According to r²SCAN+rVV10, Sn$_{2}$MgCaSe$_{4}$ [P2/m] has an avg. Bader vol. (Ca) of 13.6 Å3, an avg. Bader vol. (Mg) of 6.8 Å3, an avg. Bader vol. (Sn) of 23.3 Å3 and an avg. Bader vol. (Se) of 34.0 Å3.
At the r²SCAN+rVV10 level, ClO$_{2}$SbF$_{6}$ [P2/c] shows a conduction-band density-of-states effective mass of 7.5 m_e, a N$_{c}$ at 300 K of 5.1e+20 per cm³, a gap to the next-higher conduction band of 0.00 eV, a valence-band hole effective mass of 15 m_e, a m$_{h}$* (DOS) of 19 m_e and a 300 K effective density of valence-band states N$_{V}$ of 2e+21 per cm³.
At the r²SCAN+rVV10 level, IrRbCl$_{6}$ [R$\bar{3}$m] shows a calculated energy band gap of 0.29 eV.
According to r²SCAN, Mg$_{2}$CaBaGe$_{2}$ [P$\bar{3}$m1] has a V$_{zz}$(Ge) of 1.07 ×10²¹ V/m², a germanium electric field gradient (EFG) asymmetry parameter of 0.00, a Ge quadrupolar coupling constant C$_{Q}$ (absolute value) of 5.08 MHz and a max. NQR freq. (Ge) of 0.846 MHz.
According to r²SCAN+rVV10, In$_{2}$Sr$_{3}$O$_{5}$Br$_{2}$ [I4/mmm] has an energy above hull (E$_{hull}$) of 49 meV/atom, a cohesive energy of 4.79 eV atom⁻¹ and a crystallographic density D$_{x}$ of 5.58 g cm⁻³.
At the r²SCAN level, Ag$_{2}$Pd$_{4}$Sr [I4/mmm] shows an unscreened Drude plasma frequency ħω_p of 3.91 eV, a minimum principal-axis bare plasma energy ħω_p,min of 3.66 eV, a lowest plasmon excitation energy of 6.76 eV, a −ε′/ε″ (633 nm) of 0.10, a total solar absorptance of an opaque surface of 44 % and a fraction of daylight transmitted by a 10-nm-thick film of 35 %.
According to r²SCAN, Ta$_{2}$Ti$_{3}$Ge$_{3}$ [P6$_{3}$/mcm] (remark: metallic, and in good metals electrons carry most of the heat) has a B/G of 2.32, a longitudinal wave velocity of 5.21 km s⁻¹, a transverse sound velocity of 2.72 km s⁻¹, a Debye sound velocity v$_{D}$ of 3.05 km s⁻¹, a Debye characteristic temperature of 355 K and a κ$_{min}$ of 0.91 W m-1 K-1.
At the r²SCAN level, HfIr6Zn5 [Cmmm] shows an average Hf Bader charge of 1.85 e, an average Ir Bader charge of -0.80 e and an average Zn Bader charge of 0.58 e.
According to r²SCAN+rVV10, CuClF$_{10}$ [P2$_{1}$/c] has a shear modulus of elasticity of 8.9 GPa, an elastic modulus (E) of 22.7 GPa, a Poisson's ratio of 0.27, a crystallographic density D$_{x}$ of 3.16 g cm⁻³, a bulk modulus of 15.5 GPa and a universal anisotropy index (5G_V/G$_{R}$ + K$_{V}$/K$_{R}$ − 6) of 0.99.
According to r²SCAN, OsSbSe [P2$_{1}$/c] has a stiffness coefficient c$_{44}$ of 89.4 GPa, a stiffness coefficient c$_{55}$ of 84.9 GPa, a stiffness coefficient c$_{66}$ of 111 GPa, a stiffness coefficient c$_{15}$ of 18.4 GPa, a stiffness coefficient c$_{25}$ of -17.5 GPa and a stiffness coefficient c$_{35}$ of -7.1 GPa.
At the r²SCAN level, FrClF$_{4}$ [C2/c] shows an effective mass of holes at 6° to the c-axis of 7.2 m_e, a hole effective mass along b of 18 m_e and a hole effective mass at 6° from the a* axis of 31 m_e.
At the r²SCAN+rVV10 level, K4AgPu3S8 [C2/m] shows a V$_{zz}$(Ag) of 2.95 ×10²¹ V/m² and a silver electric field gradient (EFG) asymmetry parameter of 0.09.
According to r²SCAN, CuRh$_{2}$Ca$_{2}$ [Immm] has an average Ca Bader charge of 1.33 e, an average Rh Bader charge of -1.15 e and an average Cu Bader charge of -0.37 e.
According to r²SCAN, Ga$_{2}$Ba$_{3}$Si$_{3}$ [Cmcm] has a V$_{zz}$(Ga) of 2.19 ×10²¹ V/m², a gallium electric field gradient (EFG) asymmetry parameter of 0.93, a Ga quadrupolar coupling constant C$_{Q}$ (absolute value) of 9.07 MHz and a max. NQR freq. (Ga) of 5.14 MHz.
According to r²SCAN, Sc6Co5Ir [Cmmm] has a volume per atom of 15.7 Å3/atom.
At the r²SCAN level, RuNi$_{2}$Zr$_{3}$ [P4/mmm] shows an intraband plasma frequency of 4.40 eV, an RMS Fermi velocity of 4.10 ×10⁵ m/s, a product of resistivity and mean free path of 11.3 ×10⁻¹⁶ Ω m², a lowest plasma frequency ω$_{p}$ of 3.79 eV, an ω$_{p}$,max of 4.67 eV and a resistivity–mean free path product along the best axis of 10.1 ×10⁻¹⁶ Ω m².